PBEsol predicts that a (100)-oriented CaFeC surface (P4/nmm) (12.0 Å thick layer) has a work function Φ of 3.42 eV. HSE12s gives a (101)-oriented Ti2MoGa2 surface (P4/mbm) (12.1 Å thick layer) a work function Φ of 3.95 eV.